DFT results

## tetragonal PdCo$_2$Y$_5$ (I4/mcm)
DFT-r2SCAN results
mean Bader charge (Y): 1.32 e
mean Bader charge (Co): -1.95 e
mean Bader charge (Pd): -2.68 e

## orthorhombic TiZrTe (Pnma)
DFT-r2SCAN results
elastic constant (C44): 70.7 GPa
elastic constant (C55): 43.4 GPa
elastic constant (C66): 93.8 GPa

## orthorhombic PdCa$_2$Ge$_3$ (Fmmm)
DFT-r2SCAN results
mean Bader basin volume (Ca): 14.3 Å³
mean Bader basin volume (Pd): 26.3 Å³
mean Bader basin volume (Ge): 25.7 Å³

## tetragonal AlAgY$_2$ (P4/mmm)
DFT-r2SCAN results
reflectance (450 nm): 47 %
reflectance (550 nm): 58 %
reflectance (633 nm): 59 %
reflectance (650 nm): 59 %